O_i in the interfacial region of GeO₂ on Ge(001) (1.2 Å into Ge from interface 1, q=0 bonding 2 Ge, q=-2 bonding 2 Ge, EF at VBM(Ge), O₂ molecule reservoir) was studied in hybrid DFT (HSE06) (remark: one site in one model; not converged with the cell's size; not checked against measurements), where its defect formation energy E_f for q = 0 equals -2.11 eV. CH₃O coadsorbed with EtCp on Ir(111) (EtCp preadsorbed at 1.9 nm⁻²) (supercell area of 1.61 nm²) was studied in rev-vdW-DF2 (remark: this method missed its lab check on clean surfaces), where its energy of formation from CH₄(g), H₂O(g) and H₂(g) equals 1.12 eV. O interstitial defect in amorphous In₂O₃ (at a site where it rests at charge 0 as a peroxide ion, with O bonded to In at 2.20 Å, In at 2.49 Å, In at 2.58 Å, In at 2.65 Å, and O bonded to In at 2.21 Å, In at 2.27 Å, In at 2.31 Å, Fermi level at the conduction band minimum, against ½O2) was studied in HSE06 (relaxed in HSE06) (remark: a learned potential made the glass; not checked against measurements, and a related check on crystals missed; one site in one model), where its E^f (q = -2) equals -0.23 eV. Ga on As's site near the interface of Al2O3 on As-terminated GaAs(001) (9.4 Å into the GaAs from interface 2, the lower As-terminated (001) face of GaAs against Al2O3, at a site bonded to 4 Ga, Fermi level at the VBM of GaAs, against α-Ga and grey As) was studied in HISS (remark: one site in one model; not converged with the cell's size; a hybrid's energy for a metal is a doubtful reference; not checked against measurements), where its defect formation energy E_f for q = +2 equals 2.82 eV, its defect formation energy E_f for q = +1 equals 2.65 eV, its defect formation energy E_f for q = 0 equals 2.75 eV and its defect formation energy E_f for q = -1 equals 3.32 eV. O interstitial in amorphous In-Ga-Zn-O (In:Ga:Zn = 2:3:1) (site hosting a peroxo group at defect charge 0, one O neighboring Ga at 1.97 Å and In at 2.33 and 2.57 Å, its partner In at 2.28 and 2.43 Å, Fermi level at the bottom of the conduction band, with respect to 1/2 O₂) was studied in DFT (r2SCAN) (remark: a learned potential made the glass; not checked against measurements, and a related check on crystals missed; one site in one model), where its E^f (q = 0) equals 0.57 eV and its E^f (q = -2) equals -1.45 eV. Me-amd adsorbed on Ru(10-15) precovered with 3.0 O per nm² (1.35 nm² cell, Me-amd: N,N'-dimethylacetamidinate) was studied in rev-vdW-DF2 (remark: this method missed its lab check on clean surfaces), where its energy of formation from CH₄(g), NH₃(g) and H₂(g) equals 2.29 eV and its adsorption energy difference from the bare surface (positive if weaker) equals 0.37 eV. Si on Al's site near the interface of amorphous Al2O3 on amorphous InGaZn4O7 (2.0 Å into the amorphous Al2O3 from interface 1, at a site bonded to 4 O, Fermi level at the VBM of amorphous InGaZn4O7, against Si and fcc Al) was studied in HISS (remark: one site in one model; not converged with the cell's size; a hybrid's energy for a metal is a doubtful reference; not checked against measurements), where its defect formation energy E_f for q = +1 equals -2.32 eV. Within RPBE//rev-vdW-DF2, Ti(CH3)Cp adsorbed on Si/Ti-terminated C54-TiSi2(131) (axes a < b < c) (remark: the same calculation in rev-vdW-DF2 missed its lab check) is found to have a formation energy (reference species: Ti(s), CH₄(g), H₂(g)) of 4.82 eV. Within optB88-vdW//rev-vdW-DF2, SiH₂CH₃ adsorbed on the silicon-terminated (112) face of tetragonal MoSi₂ already covered with 12.1 oxygen atoms per square nanometer (supercell area of 1.24 nm²) (remark: the same calculation in rev-vdW-DF2 missed its lab check on clean surfaces; the surface itself rearranges; the layer has a lower arrangement that the search missed; may include a further rebuilding of the surface) is found to have an energy of formation from CH₄(g), SiH₄(g) and H₂(g) of -0.13 eV and an adsorption energy difference from the bare surface (positive if weaker) of 0.53 eV. the N₂ interstitial in amorphous Ga-Zn oxide with a cation ratio of Ga:Zn = 2:1 (averaged over sites bordering voids, Fermi level at the bottom of the conduction band, N₂ gas as reference) was studied in HSE06 (relaxed in HSE06) (remark: a learned potential made the glass; not checked against measurements; without dispersion), where its E^f (q = 0) equals 0.89 eV. Within HISS, an O vacancy in amorphous In-Sc oxide (In:Sc = 5:1) (mean over sites, Fermi level at the conduction band minimum, against ½O2) (remark: a learned potential made the glass; not checked against measurements; at some sites another trap is over 1 eV lower) is found to have an E^f (q = 0) of 4.08 eV. Within DFT (r2SCAN), O_i near the SiO₂/Si(001) interface, biaxially stretched by 1.5% (5.1 Å into the amorphous SiO2 from interface 2, bonded to 1 O + 1 Si at charge 0, bonded to 2 Si at charge -2, Fermi level at the VBM of Si, against O2 molecules) (remark: one site in one model; not converged with the cell's size; its depth differs with its charge; not checked against measurements) is found to have a defect formation energy E_f for q = -2 of 1.48 eV. H_i near the interface of Al₀.₅Ga₀.₅N grown pseudomorphically on GaN(0001) (5.1 Å into the GaN from interface 2, the N face, (000-1), of GaN against Al0.5Ga0.5N, bonded to 1 N at charge +1, bonded to 3 Ga at charge -1, Fermi level at the VBM of GaN, against H2 molecules) was studied in HISS (remark: one site in one model; not checked against measurements), where its defect formation energy E_f for q = 0 equals 3.13 eV and its defect formation energy E_f for q = -1 equals 5.54 eV. CH₃C(CH)N(ads) on the mixed Ni–Si termination of NiSi(010) (unit cell edges b < a < c) was studied in r2SCAN+rVV10//rev-vdW-DF2 (remark: the same calculation in rev-vdW-DF2 missed its lab check), where its energy of formation from CH₄(g), NH₃(g) and H₂(g) equals 2.69 eV. P(CH₃)₂ on the Al/Cu-terminated (101) facet of the θ phase of CuAl₂ was studied in r2SCAN+rVV10//rev-vdW-DF2 (remark: the same calculation in rev-vdW-DF2 missed its lab check), where its energy of formation from CH₄(g), PH₃(g) and H₂(g) equals -0.30 eV. Rh(hfac)(CO) adsorbed on Rh(100) (hfac: hexafluoroacetylacetonate) was studied in r2SCAN+rVV10//rev-vdW-DF2 (remark: the same calculation in rev-vdW-DF2 missed its lab check), where its formation energy relative to Rh(s), CH₄(g), H₂O(g), HF(g) and H₂(g) equals 9.42 eV. a vacancy on the Ga site near the interface of HfO₂ and GaAs (110) (3.3 Å into the GaAs from interface 2, the lower (110) face of GaAs against HfO2, at a site bonded to 4 As, Fermi level at the VBM of GaAs, against α-Ga) was studied in HISS (remark: one site in one model; a broken-symmetry spin state; a hybrid's energy for a metal is a doubtful reference; not checked against measurements), where its defect formation energy E_f for q = -1 equals 4.37 eV. Within rev-vdW-DF2, SiH₂Cl adsorbed on the CH₂CHCH₂-precovered Si-terminated NiSi₂(111) surface (5.2 CH₂CHCH₂/nm²) (supercell area of 1.15 nm²) (remark: this method missed its lab check on clean surfaces; the surface itself rearranges; the layer has a lower arrangement that the search missed; the search may have missed a lower arrangement of the layer) is found to have an energy of formation from SiH₄(g), HCl(g) and H₂(g) of -1.14 eV and an adsorption energy difference from the bare surface (positive if weaker) of 0.38 eV. interstitial H near the interface of Si₃N₄ with Al₀.₂₅Ga₀.₇₅N of either polarity (0.1 Å into the amorphous Si3N4 from interface 2, the N face, (000-1), of Al0.25Ga0.75N against Si3N4, bonded to 1 N at charge +1, bonded to 1 Si at charge -1, Fermi level at the VBM of Al0.25Ga0.75N, against H2 molecules) was studied in hybrid DFT (HSE06) (remark: one site in one model; includes a wider rearrangement of the stack; its depth differs with its charge; not checked against measurements), where its defect formation energy E_f for q = -1 equals 3.40 eV. a Si vacancy near the interface of HfO₂/SiO₂ on Si₀.₇₅Ge₀.₂₅(001) pseudomorphically strained to Si (3.1 Å into the Si0.75Ge0.25 from interface 4, the lower (001) face of Si0.75Ge0.25 against SiO2, at a site bonded to 2 Ge + 2 Si, Fermi level at the VBM of Si0.75Ge0.25, against Si) was studied in DFT (r2SCAN) (remark: one site in one model; not converged with the cell's size; not checked against measurements), where its defect formation energy E_f for q = -1 equals 3.57 eV and its defect formation energy E_f for q = -2 equals 4.04 eV. the Cl_O defect in a-Ga-Zn-O (Ga/Zn = 1/2) (averaged over sites, EF = CBM, ½Cl₂ and ½O₂ references) was studied in DD-PBE0 (remark: a learned potential made the glass; not checked against measurements; some of its traps are shallow in r2SCAN, and may ionise in a larger cell), where its E^f (q = -1) equals 2.21 eV. interstitial F in amorphous In-Ga-Zn oxide (In:Ga:Zn = 4:1:1) (at a site where it rests at charge -1 as a fluoride ion, with F bonded to In at 2.15 Å, In at 2.16 Å, Zn at 2.48 Å, Fermi level at the conduction band minimum, against ½F2) was studied in DD-PBE0 (remark: a learned potential made the glass; not checked against measurements; one site in one model; includes a lasting rearrangement of the glass), where its E^f (q = -1) equals -3.47 eV. V_O defect in amorphous In-Si oxide, In/Si = 14/1 (averaged over sites, EF = CBM, ½O₂ reference) was studied in hybrid DFT (HSE06) (remark: a learned potential made the glass; not checked against measurements), where its E^f (q = +2) equals 1.93 eV. Within HISS, H_i in the interfacial region of Si₃N₄ on Si(111) (d = 3.1 Å from interface 2 into the a-Si₃N₄, q = +1: bonded to 2 Si, q = -1: bonded to 1 Si, Fermi level at the valence-band maximum of Si, relative to H₂ molecules) (remark: one site in one model; includes a wider rearrangement of the stack; not converged with the cell's size; not checked against measurements) is found to have a defect formation energy E_f for q = +1 of -2.97 eV.